wurtzite AlAs, carriers: holes by PBEsol, with the gap widened to HSE06's => electronic permittivity with the gap widened to HSE06's 8.6, static permittivity with the gap widened to HSE06's 10.6
MoNCl (P21/m) by r2SCAN => formation energy -0.74 eV/atom
Ti3NbN4 (I4/mmm), spin-orbit: if heavy by r2SCAN with the coupling to phonons => Sommerfeld coefficient γ in r2SCAN, with any correction for spin-orbit coupling 17.57 mJ/(mol K²)
Na2ZnTiS4 (I-4) by DD-r2SCANH with spin-orbit coupling => excess of the least direct gap over the band gap by DD-r2SCANH 0.33 eV
ordered GeTe0.25Se0.75 (R3m) by r2SCAN+rVV10 => theoretical band gap 0.21 eV
ScPt2Zn (Fm-3m) by r2SCAN => formation energy -0.99 eV/atom
ZnBe4Te4S (R3m) by HSE06 => theoretical least direct gap 2.42 eV, theoretical band gap with spin-orbit coupling 2.11 eV, density 4.89 g/cm³, energy above competing phases 59 meV/atom
HfPd2Ag3 (P4/mmm) by PBEsol => volume 16.4 Å³/atom
α-NdB3O6 by PBEsol => bulk modulus 133 GPa
Ni6Be5Zn3 (P4/mmm) by PBEsol => phonon-limited resistivity at 300 K 6.8 μΩ cm
MoSi2 (1 3 1) (Cccm) by r2SCAN => work function 4.42 eV; vs observed: MoSi2 (I4/mmm): work function = 4.73 eV
Mg4BeSi10O25 (Cmme) by r2SCAN => electronic permittivity by r2SCAN 2.23
Ba3SiTe5 (Pnma) by r2SCAN+rVV10 => density 5.37 g/cm³, energy above competing phases 7 meV/atom, cohesive energy 4.13 eV/atom
Ti3Rh3SiP2 (P-62m), spin-orbit: if heavy by r2SCAN with the coupling to phonons => Sommerfeld coefficient γ in r2SCAN, with any correction for spin-orbit coupling 23.55 mJ/(mol K²)
Pt2GaGe3 (P-4m2) by r2SCAN => density 10.50 g/cm³, energy above competing phases 18 meV/atom, cohesive energy 4.69 eV/atom, states at Fermi level 0.25 per eV per atom
CaMgTe2 (11-20) (P-3m1) by r2SCAN+rVV10 => surface energy 0.66 J/m2